Simulation summary

free pair of neutral rhodium and silver atoms, lowest-lying state found, measured from the free-atom dissociation limit
functional: scalar-relativistic CCSD(T)
remark: not checked against measurements; less sure, as one determinant describes the pair poorly
interaction energy at a separation of 0.45 Å: 4102.8 eV

free pair of neutral fluorine and chromium atoms, lowest-lying state found, measured from the free-atom dissociation limit
functional: scalar-relativistic PBE0
remark: not checked against measurements
interaction energy at a separation of 0.9 Å: 47.91 eV
interaction energy at a separation of 1 Å: 28.76 eV
interaction energy at a separation of 1.1 Å: 16.40 eV
interaction energy at a separation of 1.2 Å: 7.657 eV
interaction energy at a separation of 1.3 Å: 2.070 eV
interaction energy at a separation of 1.4 Å: -1.332 eV